First-principles data

| Compound | System | Method | Remark | Desorption energy of the etch product [eV] |
|---|---|---|---|---|
| fivefold-coordinated site on ScF3(100) | reaction Sc(CF3COO)3* → Sc vacancy + Sc(CF3COO)3(g) at a top Sc atom (originally bonded to 5 F), cell area 1.62 nm² | ωB97M-V//r²SCAN+rVV10 | not checked against measurements; a state may be metastable; includes a rearrangement of the surface; the vacancy's form may be peculiar to r2SCAN+rVV10 | 6.23 |
| α-AlF3(11-20) surface | reaction Al(C2H5)3* → Al vacancy + Al(C2H5)3(g) at a top Al atom (originally bonded to 5 F), cell area 1.39 nm² | HSE06-D3(BJ)//r²SCAN+rVV10 | not checked against measurements; a state may be metastable | 2.18 |
| Ni(111) with an adatom | reaction Ni(CH3COO)* → Ni(CH3COO)(g) at the added Ni atom (originally bonded to 3 Ni), 1.30 nm² cell | r²SCAN+rVV10 | not checked against measurements | 3.74 |
| α-PdCl2(110) surface | reaction PdH* + Cl* → Pd vacancy + PdHCl(g) at a top Pd atom (originally bonded to 4 Cl), cell area 1.55 nm² | r²SCAN+rVV10 | not checked against measurements | 4.50 |
| bare bixbyite Y2O3(111) | reaction YCl3(THF)* + 3 H* (on O) → Y vacancy holding 3 H + YCl3(THF)(g) at a top Y atom (originally bonded to 5 O), 1.94 nm² cell | HSE06-D3(BJ)//r²SCAN+rVV10 | not checked against measurements; a state may be metastable | 6.75 |
| fluorinated α-Al2O3(0001), θ(F) = 10.2 nm⁻² | reaction Al(CF3COO)* + 2 F* → Al vacancy + AlF2(CF3COO)(g) at a top Al atom (originally bonded to 3 F and 3 O), rebuilt surface, 1.37 nm² simulation cell | ωB97M-V//r²SCAN+rVV10 | not checked against measurements; the surface has many rebuilt forms, and lower ones may exist | 5.46 |
| MnCl2(10-14) surface | reaction Mn(OiPr)* + Cl* → Mn vacancy + MnCl(OiPr)(g) at a top Mn atom (originally bonded to 5 Cl), cell area 1.58 nm² | RPBE//r²SCAN+rVV10 | not checked against measurements | 0.71 |
| LaCl3(10-10) surface | reaction La(DME)* + 3 Cl* → La vacancy + LaCl3(DME)(g) (DME = 1,2-dimethoxyethane) at a top La atom (originally bonded to 8 Cl), cell area 1.96 nm² | HSE06-D3(BJ)//r²SCAN+rVV10 | not checked against measurements | 4.57 |
| fluorinated In2O3(111) surface of the bixbyite phase at a F coverage of 3.4 nm⁻² | reaction In(dmae)2* + F* → In vacancy + InF(dmae)2(g) (dmae = 2-dimethylaminoethoxide) at a top In atom (originally bonded to 3 O and 3 F), cell area 1.78 nm² | ωB97M-V//r²SCAN+rVV10 | not checked against measurements; a state may be metastable; crowded by its periodic images | 6.42 |
| fluorinated beta-Ga2O3(010), 11.6 F/nm² | reaction Ga(tfac)3* → Ga vacancy + Ga(tfac)3(g) (tfac = trifluoroacetylacetonate) at a top Ga atom (originally bonded to 3 F and 2 O), cell area 1.37 nm² | RPBE//r²SCAN+rVV10 | not checked against measurements; a state may be metastable; crowded by its periodic images; the surface is metastable, as it has a lower form | -0.40 |
| surface-fluorinated monoclinic ZrO2(-111) (F coverage: 18.0 atoms/nm²) | reaction Zr(dmae)* + 3 F* → Zr vacancy + ZrF3(dmae)(g) (dmae = 2-dimethylaminoethoxide) at a top Zr atom (originally bonded to 6 F; already out on the surface, 6.4 Å from its lattice site), rebuilt surface, 1.33 nm² simulation cell | HSE06-D3(BJ)//r²SCAN+rVV10 | not checked against measurements; the surface has many rebuilt forms, and lower ones may exist; the surface is metastable, as it has a lower form | 3.17 |
| (100)-oriented δ-ZnCl2 surface | reaction Zn(SMe2)2* + 2 Cl* → Zn vacancy + ZnCl2(SMe2)2(g) at a top Zn atom (originally bonded to 4 Cl), cell area 1.82 nm² | RPBE//r²SCAN+rVV10 | not checked against measurements; a state may be metastable | -0.12 |
| ZnF2(101) surface | reaction Zn(CH3)* + F* → Zn vacancy + ZnF(CH3)(g) at a top Zn atom (originally bonded to 5 F), cell area 1.32 nm² | r²SCAN+rVV10 | not checked against measurements | 2.26 |
| CuCl2(001) surface | reaction Cu(OH)2* → Cu vacancy + Cu(OH)2(g) at a top Cu atom (originally bonded to 4 Cl), cell area 1.67 nm² | r²SCAN+rVV10 | not checked against measurements; a lower magnetic state may exist; a structure isn't fully relaxed | 4.18 |
| fivefold-coordinated site on GaF3(01-12) | reaction Ga(DME)* + 3 F* → Ga vacancy + GaF3(DME)(g) (DME = 1,2-dimethoxyethane) at a top Ga atom (originally bonded to 5 F), cell area 2.01 nm² | r²SCAN+rVV10 | not checked against measurements | 5.29 |
| glassy ZrF4 | reaction Zr(OCH3)* + 3 F* → Zr vacancy + ZrF3(OCH3)(g) at a top Zr atom (originally bonded to 6 F), cell area 1.39 nm² | rev-vdW-DF2//r²SCAN+rVV10 | not checked against measurements; one site of one small amorphous model | 2.72 |
| (111)-oriented Cu2O with a clean surface | reaction CuCl(CO)* + H* (on O) → Cu vacancy holding 1 H + CuCl(CO)(g) at a top Cu atom (originally bonded to 1 O), cell area 1.24 nm² | HSE06-D3(BJ)//r²SCAN+rVV10 | not checked against measurements; a state may be metastable; its electronic state is in doubt | 2.48 |
| BaF2(111) surface | reaction Ba(HCOO)* + F* → Ba vacancy + BaF(HCOO)(g) at a top Ba atom (originally bonded to 7 F), cell area 1.48 nm² | ωB97M-V//r²SCAN+rVV10 | not checked against measurements | 5.71 |
| SnF4(001) surface | reaction Sn(acnac)* + 3 F* → Sn vacancy + SnF3(acnac)(g) (acnac = 4-iminopent-2-en-2-olate) at a top Sn atom (originally bonded to 6 F), cell area 1.65 nm² | RPBE//r²SCAN+rVV10 | not checked against measurements | 1.20 |
| CaF2(111) surface | reaction Ca(C2H5)* + F* → Ca vacancy + CaF(C2H5)(g) at a top Ca atom (originally bonded to 7 F), cell area 1.52 nm² | RPBE//r²SCAN+rVV10 | not checked against measurements | 4.07 |
| AgCl(100) surface | reaction Ag(DME)* + Cl* → Ag vacancy + AgCl(DME)(g) (DME = 1,2-dimethoxyethane) at a top Ag atom (originally bonded to 4 Cl), cell area 1.81 nm² | r²SCAN+rVV10 | not checked against measurements; the whole slab distorted, so it may not be the real surface | 2.67 |
| InF3(01-12) surface | reaction In(SCH3)* + 2 F* → In vacancy + InF2(SCH3)(g) at a top In atom (originally bonded to 6 F), cell area 1.17 nm² | RPBE//r²SCAN+rVV10 | not checked against measurements | 2.94 |
| Cl-terminated m-HfO2(-111) (9.2 Cl nm⁻²) | reaction Hf(CH3COO)2* + 2 Cl* → Hf vacancy + HfCl2(CH3COO)2(g) at a top Hf atom (originally bonded to 4 O and 3 Cl), cell area 1.31 nm² | r²SCAN+rVV10 | not checked against measurements; includes the strain of a crowded layer; may include a rearrangement of the surface | 2.90 |
| YF3(010) surface with one added formula unit of YF3 | reaction Y(CH3)2* + F* → YF(CH3)2(g) at the added Y atom (originally bonded to 6 F), cell area 1.66 nm² | rev-vdW-DF2//r²SCAN+rVV10 | not checked against measurements | 2.64 |
| LiF(100) surface | reaction Li(dmae)* → Li vacancy + Li(dmae)(g) (dmae = 2-dimethylaminoethoxide) at a top Li atom (originally bonded to 5 F), cell area 1.18 nm² | RPBE//r²SCAN+rVV10 | not checked against measurements | 2.21 |
| SrF2(111) surface | reaction Sr(py)2* + 2 F* → Sr vacancy + SrF2(py)2(g) (py = pyridine) at a top Sr atom (originally bonded to 7 F), cell area 1.29 nm² | rev-vdW-DF2//r²SCAN+rVV10 | not checked against measurements; a state may be metastable; crowded by its periodic images | 5.27 |
| rutile-structured SnO2(110) after surface fluorination to 9.3 F/nm² | reaction Sn(tfac)2* + 2 F* → Sn vacancy + SnF2(tfac)2(g) (tfac = trifluoroacetylacetonate) at a top Sn atom (originally bonded to 5 O and 1 F), cell area 1.29 nm² | RPBE//r²SCAN+rVV10 | not checked against measurements; a state may be metastable; sensitive to the slab's thickness | -1.17 |
| amorphous HfOF2 | reaction Hf(NMe2)4* → Hf vacancy + Hf(NMe2)4(g) at a top Hf atom (originally bonded to 6 F), 1.39 nm² cell | ωB97M-V//r²SCAN+rVV10 | not checked against measurements; one site of one small amorphous model | 3.88 |
| W(110) with an adatom | reaction W(CO)4* → W(CO)4(g) at the added W atom (originally bonded to 4 W), cell area 1.77 nm² | rev-vdW-DF2//r²SCAN+rVV10 | not checked against measurements; a state may be metastable | 6.71 |
| β-PbF2(111) | reaction Pb(acac)2* → Pb vacancy + Pb(acac)2(g) at a top Pb atom (originally bonded to 7 F), 1.35 nm² cell | HSE06-D3(BJ)//r²SCAN+rVV10 | not checked against measurements; a state may be metastable; may include a rearrangement of the surface; the vacancy's form may be peculiar to r2SCAN+rVV10 | 2.80 |
| (100)-oriented CaO with a clean surface | reaction Ca(OCH3)2* + 2 H* (on O) → Ca vacancy holding 2 H + Ca(OCH3)2(g) at a top Ca atom (originally bonded to 5 O), cell area 1.37 nm² | rev-vdW-DF2//r²SCAN+rVV10 | not checked against measurements | 3.86 |
| CdF2(111) surface | reaction Cd(HCOO)* + F* → Cd vacancy + CdF(HCOO)(g) at a top Cd atom (originally bonded to 7 F), cell area 1.50 nm² | ωB97M-V//r²SCAN+rVV10 | not checked against measurements; a state may be metastable | 4.62 |